DFT results

| Formula | Symmetry | System | Functional | Remark | Result | measured |
|---|---|---|---|---|---|---|
| NiAuSn | #139 | - | r2SCAN | - | formation energy from the elements -0.1 eV per atom | - |
| Pb5S2SeTe2 | I4mm | +0.8% biaxial strain in the (110) plane | PBEsol | - | CBM effective mass 0.69 mₑ | - |
| SrPbCl₆ | #148 | - | GLLB-SC | doubtful | hole conductivity effective mass (directional harmonic mean) 3.179 mₑ | - |
| Sc₅C₃N | #186 | - | r2SCAN | - | formation energy from the elements -0.8 eV per atom | - |
| TiTa₂NiSi₄ | #6 | - | PBEsol | - | mean atomic volume 14 Å³/atom | - |
| Ni₂Cu₄SnSb₇ | #6 | - | PBEsol | - | mean atomic volume 20 Å³/atom | - |
| Au₃PSe₄ | #121 | - | vdW-DF3-opt1 | - | lowest Γ-point phonon frequency excluding acoustic modes (imaginary reported as negative) -29.44 cm-1 | - |
| C₃H₉ISn | #11 | at 1.5 GPa | PET-OMAD-S+D3(BJ) (machine-learned potential) | without LO-TO splitting | highest Γ-point phonon frequency 3099 cm-1 | - |
| NbCo₂Al₅ | #139 | - | PBEsol | - | density 5.316 g/cm^3; mean nearest-neighbour distance 2.472 Å; a 3.887 Å; lattice constant c 14.30 Å; mean bond length between the Nb site and its 12 nearest neighbours 2.828 Å | - |
| K3AsS4 | I-43m | - | PBEsol | without LO-TO splitting | highest Γ-point phonon frequency 378 cm-1 | - |
| Cu₂Bi₂ZrO₄Se₂ | #139 | - | MACE-MPA-0 (machine-learned potential) | doubtful: it includes the strain energy of another functional's geometry | formation energy from the elements -1.4 eV per atom | - |
| VBBiO | #129 | - | HSE06 | - | highest spin moment of any atom 1.922 μ_B | - |
| TaPtS₂Se₂ | #10 | - | r2SCAN+D3(BJ) | - | shortest Se–X distance (X in the first shell) 2.554 Å; longest Se–X distance (X = first-shell neighbor) 2.599 Å | - |
| BeNi₂Si | #123 | - | PET-OMat-S (machine-learned potential) | - | mean atomic volume 10 Å³/atom | - |
| TiMo₂S₂Se₄ | #156 | -3% uniaxial strain along [1-100] | r2SCAN+D3(BJ) | - | average lateral strain 0.627 % | - |
| Fe₃Pt | #223 | spins up-up-down | BEEF-vdW | - | magnetic moment 0.8 Bohr magnetons per atom | Fe3Pt (Cu3Au (L1_2) type, ordered, Pm-3m): saturation moment per atom 2.2 μB (extrapolated to 0 K, magnetization) |